Calculated properties

With PET-OMat-S (machine-learned potential), we obtain for LiSbS2 (Pmmm) (at p = 4 GPa) an average volume per atom of 21.1 A^3/atom.
With PW91, we obtain for Ag3Cu2In intermetallic (P-6m2) (+1.5% (0001) biaxial strain) an average volume per atom of 17.1 A^3/atom.